Si–Ge bond oxidation by aqueous H2O2/NH3 in the SiH2(GeH3)-GeH3 cluster model of SiGe, 1 mol dm⁻³ preassociated etchant, 3 further water molecules treated explicitly, oxidation in more than one elementary step by PBE0-D3(BJ)/SMD//B3LYP-D4 (remark: this method missed its lab check; the change with temperature is unreliable; ωB97M-V's barriers for Ge and SiGe are far above those from measured etch rates) => log10 k (Eyring, per bond, k in s⁻¹, 80 °C, 1 M preassociated etchant) -0.7